Calculations on WRu₂Co [P4/mmm] with DFT-PBEsol yield a resistivity times mean free path, ρλ (mean over directions) of 7.210 10⁻¹⁶ Ω m², a resistivity times mean free path, ρλ (in the basal plane) of 6.867 10⁻¹⁶ Ω m², a resistivity times mean free path, ρλ (along c) of 8.010 10⁻¹⁶ Ω m², a Poisson's ratio (Hill average) of 0.275, a longitudinal speed of sound in a polycrystal of 6.296 km/s and a transverse speed of sound in a polycrystal of 3.506 km/s. With DFT-PBE, we obtain for NiAl [P6̄m2] (with the lattice vectors of AgAl) a resistivity times mean free path, ρλ (mean over directions) of 11.39 10⁻¹⁶ Ω m², a resistivity times mean free path, ρλ (in the basal plane) of 14.54 10⁻¹⁶ Ω m² and a resistivity times mean free path, ρλ (along c) of 7.943 10⁻¹⁶ Ω m². With DFT-PBE, we obtain for AgCoAl3 [R3m] a resistivity times mean free path, ρλ (mean over directions) of 9.805 10⁻¹⁶ Ω m², a resistivity times mean free path, ρλ (in the basal plane) of 9.987 10⁻¹⁶ Ω m² and a resistivity times mean free path, ρλ (along c) of 9.459 10⁻¹⁶ Ω m². With DFT-PBE, we obtain for Fe₂PtNi [P3m1] a resistivity times mean free path, ρλ (mean over directions) of 7.651 10⁻¹⁶ Ω m², a resistivity times mean free path, ρλ (in the basal plane) of 6.184 10⁻¹⁶ Ω m² and a resistivity times mean free path, ρλ (along c) of 14.56 10⁻¹⁶ Ω m². Calculations on CsCl-type RhAl with DFT-PBEsol yield a resistivity times mean free path, ρλ (mean over directions) of 17.09 10⁻¹⁶ Ω m². Calculations on Co2AgAl [P-6m2] with DFT-PBE yield a resistivity times mean free path, ρλ (mean over directions) of 11.70 10⁻¹⁶ Ω m², a resistivity times mean free path, ρλ (in the basal plane) of 11.77 10⁻¹⁶ Ω m² and a resistivity times mean free path, ρλ (along c) of 11.57 10⁻¹⁶ Ω m². With DFT-PBE, we obtain for Ir₂NiCu [I4/mmm] (with the lattice vectors of Co₂NiCu) a resistivity times mean free path, ρλ (mean over directions) of 5.104 10⁻¹⁶ Ω m², a resistivity times mean free path, ρλ (in the basal plane) of 4.487 10⁻¹⁶ Ω m² and a resistivity times mean free path, ρλ (along c) of 7.045 10⁻¹⁶ Ω m². With DFT-PBEsol, we obtain for IrMo2Al [P4/mmm] a resistivity times mean free path, ρλ (mean over directions) of 16.61 10⁻¹⁶ Ω m², a resistivity times mean free path, ρλ (in the basal plane) of 13.09 10⁻¹⁶ Ω m², a resistivity times mean free path, ρλ (along c) of 35.92 10⁻¹⁶ Ω m², a Poisson's ratio (Hill average) of 0.305, a longitudinal speed of sound in a polycrystal of 5.811 km/s and a transverse speed of sound in a polycrystal of 3.079 km/s. Calculations on NiCu₂Ru [P4/mmm] with DFT-PBE yield a resistivity times mean free path, ρλ (mean over directions) of 7.233 10⁻¹⁶ Ω m², a resistivity times mean free path, ρλ (in the basal plane) of 6.717 10⁻¹⁶ Ω m² and a resistivity times mean free path, ρλ (along c) of 8.545 10⁻¹⁶ Ω m². Calculations on HfZrCrN3 [I4mm] with DFT-PBEsol yield a resistivity times mean free path, ρλ (mean over directions) of 9.749 10⁻¹⁶ Ω m², a resistivity times mean free path, ρλ (in the basal plane) of 7.573 10⁻¹⁶ Ω m² and a resistivity times mean free path, ρλ (along c) of 22.92 10⁻¹⁶ Ω m². Calculations on NiCuAl [P3m1] with DFT-PBEsol yield a resistivity times mean free path, ρλ (mean over directions) of 8.690 10⁻¹⁶ Ω m², a resistivity times mean free path, ρλ (in the basal plane) of 8.977 10⁻¹⁶ Ω m², a resistivity times mean free path, ρλ (along c) of 8.166 10⁻¹⁶ Ω m², a Poisson's ratio (Hill average) of 0.328, a longitudinal speed of sound in a polycrystal of 5.775 km/s and a transverse speed of sound in a polycrystal of 2.923 km/s. With DFT-PBE, we obtain for MnAu₄ [I4/m] a resistivity times mean free path, ρλ (mean over directions) of 11.55 10⁻¹⁶ Ω m², a resistivity times mean free path, ρλ (in the basal plane) of 11.22 10⁻¹⁶ Ω m² and a resistivity times mean free path, ρλ (along c) of 12.27 10⁻¹⁶ Ω m². With DFT-PBEsol, we obtain for CaCo2Ge2 [I4/mmm] (on the lattice of CaPd2Ge2) a resistivity times mean free path, ρλ (mean over directions) of 13.37 10⁻¹⁶ Ω m², a resistivity times mean free path, ρλ (in the basal plane) of 13.03 10⁻¹⁶ Ω m² and a resistivity times mean free path, ρλ (along c) of 14.12 10⁻¹⁶ Ω m². With DFT-PBE, we obtain for IrCo2Ni [R-3m] (remark: not the ground state) a resistivity times mean free path, ρλ (mean over directions) of 5.722 10⁻¹⁶ Ω m², a resistivity times mean free path, ρλ (in the basal plane) of 5.185 10⁻¹⁶ Ω m² and a resistivity times mean free path, ρλ (along c) of 7.217 10⁻¹⁶ Ω m². With DFT-PBE, we obtain for Al₂NP [R3̄m] a resistivity times mean free path, ρλ (mean over directions) of 13.42 10⁻¹⁶ Ω m², a resistivity times mean free path, ρλ (in the basal plane) of 11.47 10⁻¹⁶ Ω m², a resistivity times mean free path, ρλ (along c) of 20.31 10⁻¹⁶ Ω m², a Poisson's ratio (Hill average) of 0.361, a longitudinal speed of sound in a polycrystal of 7.694 km/s and a transverse speed of sound in a polycrystal of 3.588 km/s. Calculations on Co₂CuAl₂ [R3m] with DFT-PBEsol yield a resistivity times mean free path, ρλ (mean over directions) of 9.332 10⁻¹⁶ Ω m², a resistivity times mean free path, ρλ (in the basal plane) of 8.398 10⁻¹⁶ Ω m² and a resistivity times mean free path, ρλ (along c) of 12.01 10⁻¹⁶ Ω m².